Calculated properties

| Crystal | Space group | Case | Theory | Remark | ΔEf [eV] |
|---|---|---|---|---|---|
| ordered Mg0.2Cd0.4Zn0.4Te | Cm | neutral Te vacancy defect (next to 1 Mg and 3 Zn), 30-atom cell, from the pure elements | LDA | doubtful: it includes the strain energy of another functional's geometry | 3.60 |